Compound  Space group  Method  Result
Ca₃GaGe₃  Imm2, #44  r2SCAN  mean Bader atomic volume of calcium 15.2 Å³; mean Bader atomic volume of gallium 24.4 Å³; mean Bader atomic volume of germanium 32.3 Å³
Hf₆Fe₁₆Si₇  Fm3̄m, #225  r2SCAN  mean Bader atomic volume of hafnium 14.7 Å³; mean Bader atomic volume of iron 12.3 Å³; mean Bader atomic volume of silicon 14.3 Å³
Fr₂Ni₃Se₄  Fmmm, #69  r2SCAN+rVV10  mean Bader atomic volume of francium 39.7 Å³; mean Bader atomic volume of nickel 14.9 Å³; mean Bader atomic volume of selenium 29.8 Å³
LaCo₂As₂  P4/nmm, #129  r2SCAN  mean Bader atomic volume of lanthanum 19.9 Å³; mean Bader atomic volume of cobalt 13.0 Å³; mean Bader atomic volume of arsenic 18.8 Å³
ScZr₄  Imma, #74  r2SCAN  mean Bader atomic volume of scandium 13.4 Å³; mean Bader atomic volume of zirconium 25.9 Å³
Cs3RbNp2Se6  C2/m  r2SCAN+rVV10  mean Bader atomic volume of cesium 39.6 Å³; mean Bader atomic volume of rubidium 27.7 Å³; mean Bader atomic volume of neptunium 21.1 Å³; mean Bader atomic volume of selenium 39.1 Å³
RhPtZn₆  Fmmm, #69  r2SCAN  mean Bader atomic volume of rhodium 16.9 Å³; mean Bader atomic volume of platinum 19.4 Å³; mean Bader atomic volume of zinc 12.5 Å³
BiCO₃  R3̄m, #166  r2SCAN+rVV10  mean Bader atomic volume of bismuth 22.7 Å³; mean Bader atomic volume of carbon 3.1 Å³; mean Bader atomic volume of oxygen 13.6 Å³
Rb₄RuO₅  C2, #5  r2SCAN  mean Bader atomic volume of rubidium 26.7 Å³; mean Bader atomic volume of ruthenium 11.2 Å³; mean Bader atomic volume of oxygen 17.1 Å³
Cm₃CoAl₃Ge₂  P6̄2m, #189  r2SCAN  mean Bader volume per curium atom 20.6 Å³; mean Bader atomic volume of cobalt 22.0 Å³; mean Bader atomic volume of aluminum 13.9 Å³; mean Bader atomic volume of germanium 26.6 Å³
orthorhombic LaCu₆  -  r2SCAN  mean Bader atomic volume of lanthanum 19.9 Å³; mean Bader atomic volume of copper 14.1 Å³
C₁₆H₄₀As₂N₂Se₆  P1̄, #2  r2SCAN+rVV10  mean Bader atomic volume of carbon 8.8 Å³; mean Bader atomic volume of hydrogen 6.3 Å³; mean Bader atomic volume of arsenic 25.2 Å³; mean Bader atomic volume of nitrogen 7.2 Å³; mean Bader atomic volume of selenium 34.9 Å³
SrPdAuZn  R3m, #160  r2SCAN  mean Bader atomic volume of strontium 20.2 Å³; mean Bader atomic volume of palladium 25.0 Å³; mean Bader atomic volume of gold 28.5 Å³; mean Bader atomic volume of zinc 16.8 Å³
Bi₂GaAlO₆  P2₁/c, #14  r2SCAN  mean Bader atomic volume of bismuth 15.9 Å³; mean Bader atomic volume of gallium 6.8 Å³; mean Bader atomic volume of aluminum 3.2 Å³; mean Bader atomic volume of oxygen 11.8 Å³
alpha-CsReO₄  I4₁/amd, #141  r2SCAN  mean Bader atomic volume of cesium 36.2 Å³; mean Bader atomic volume of rhenium 12.6 Å³; mean Bader atomic volume of oxygen 19.7 Å³
GaTeSe₂  P1, #1  r2SCAN+rVV10  mean Bader atomic volume of gallium 15.3 Å³; mean Bader atomic volume of tellurium 31.7 Å³; mean Bader atomic volume of selenium 33.0 Å³